Computed values

Crystal; System; Theory; Remark; Result
glassy InGaZnO4; O atom (bonded to 2 In and 1 Ga at 1.86 to 2.11 Å), defect-free, quenched sample 6; r²SCAN; "such values missed their lab check; a learned potential made the glass"; "quadrupole coupling C_Q of ¹⁷O 5.87 MHz; field-gradient asymmetry η 0.46"
amorphous In-Ga-O with In:Ga = 1:1; O atom (bonded to 3 In at 2.03 to 2.07 Å), defect-free, quenched sample 2; HSE06 on r2SCAN geometries; "such values missed their lab check; a learned potential made the glass"; quadrupole coupling C_Q of ¹⁷O 5.63 MHz
non-crystalline In–Ga–Zn oxide with [In]:[Ga]:[Zn] = 1:3:6; "O atom (bonded to 1 Ga and 2 Zn; 3.97 Å from the defect) at interstitial H (charge -1; as H on metal; nearest metals Ga at 1.6 Å, Zn at 2.0 Å, Zn at 2.1 Å, Zn at 3.2 Å and Zn at 3.3 Å)"; HSE06 on r2SCAN geometries; "such values missed their lab check; a learned potential made the glass; usually not the lowest form at this charge"; quadrupole coupling C_Q of ¹⁷O 5.08 MHz
amorphous In-Ga-O with In:Ga = 3:1; "O atom (bonded to 2 In and 1 Ga; 3.59 Å from the defect) at interstitial H (charge -1; as H on metal; nearest metals In at 1.8 Å, In at 2.2 Å, In at 2.5 Å, In at 3.0 Å and In at 3.1 Å)"; LAK on r2SCAN geometries; "such values missed their lab check; a learned potential made the glass; usually not the lowest form at this charge"; quadrupole coupling C_Q of ¹⁷O 5.34 MHz
glassy In2O3; "O atom (bonded to 3 In; 3.10 Å from the defect) (the lower in coupling of 2 such) at an O vacancy holding one H (charge +1; as H on metal; the missing O was bonded to 3 In; nearest metals In at 2.1 Å, In at 2.3 Å, In at 3.1 Å, In at 3.7 Å and In at 3.9 Å)"; LAK on r2SCAN geometries; "such values missed their lab check; a learned potential made the glass; includes a lasting rearrangement of the glass"; quadrupole coupling C_Q of ¹⁷O -4.35 MHz
amorphous In-Ga-O with In:Ga = 1:2; "O atom (bonded to 3 Ga; 2.86 Å from the defect) at interstitial H (charge +1; as a hydroxyl; nearest metals Ga at 2.5 Å, Ga at 2.5 Å, Ga at 2.7 Å, Ga at 3.3 Å and Ga at 3.5 Å)"; HSE06 on r2SCAN geometries; "such values missed their lab check; a learned potential made the glass"; quadrupole coupling C_Q of ¹⁷O 5.35 MHz
non-crystalline In–Ga–Zn oxide with [In]:[Ga]:[Zn] = 1:1:2; "O atom (of a hydroxyl; neighbours Zn at 1.92 Å (which has 4 O), Zn at 2.01 Å (4 O), In at 2.45 Å (6 O); H at 0.988 Å; 0.99 Å from the defect) at interstitial H (charge +1; as a hydroxyl; nearest metals Zn at 2.3 Å, Zn at 2.5 Å, Ga at 2.5 Å, In at 2.9 Å and Ga at 3.0 Å)"; HSE06 on r2SCAN geometries; "such values missed their lab check; a learned potential made the glass"; "quadrupole coupling C_Q of ¹⁷O -4.65 MHz; field-gradient asymmetry η 0.60"
amorphous In-Zn oxide (In:Zn = 1:5); "O atom (bonded to 1 In and 3 Zn; 3.45 Å from the defect) at interstitial H (charge +1; as a hydroxyl; nearest metals Zn at 2.4 Å, Zn at 2.5 Å, Zn at 2.6 Å, Zn at 2.6 Å and Zn at 2.7 Å)"; LAK on r2SCAN geometries; "such values missed their lab check; a learned potential made the glass; includes a lasting rearrangement of the glass"; quadrupole coupling C_Q of ¹⁷O 2.03 MHz
non-crystalline In–Ga–Zn oxide with [In]:[Ga]:[Zn] = 1:1:4; "O atom (bonded to 1 In, 1 Ga and 2 Zn; 2.66 Å from the defect) at interstitial H (charge -1; as H on metal; nearest metals Zn at 1.7 Å, In at 2.0 Å, Zn at 2.4 Å, Zn at 3.1 Å and Ga at 3.3 Å)"; LAK on r2SCAN geometries; "such values missed their lab check; a learned potential made the glass; usually not the lowest form at this charge"; quadrupole coupling C_Q of ¹⁷O -3.65 MHz
non-crystalline In–Ga–Zn oxide with [In]:[Ga]:[Zn] = 2:1:2; O atom (bonded to 4 In at 2.12 to 2.17 Å), defect-free, quenched sample 3; r²SCAN; "such values missed their lab check; a learned potential made the glass"; "quadrupole coupling C_Q of ¹⁷O 1.10 MHz; field-gradient asymmetry η 0.03"
amorphous Ga-Zn-O with Ga:Zn = 1:2; O atom (bonded to 1 Ga and 2 Zn at 1.84 to 1.97 Å), defect-free, quenched sample 1; HSE06 on r2SCAN geometries; "such values missed their lab check; a learned potential made the glass"; quadrupole coupling C_Q of ¹⁷O 4.22 MHz
amorphous In-Zn-O with In:Zn = 5:1; "O atom (bonded to 4 In; 2.91 Å from the defect) at an O vacancy holding one H (charge -1; as H on metal; the missing O was bonded to 3 In; nearest metals In at 1.9 Å, In at 2.0 Å, In at 2.4 Å, In at 2.7 Å and Zn at 4.0 Å)"; HSE06 on r2SCAN geometries; "such values missed their lab check; a learned potential made the glass; the structure isn't a minimum in HSE06; it may ionize in a larger cell; metals trap two of the electrons, and in HSE06 such forms are almost never as stable as charge +1; the sign means little, as η is near 1"; quadrupole coupling C_Q of ¹⁷O -1.34 MHz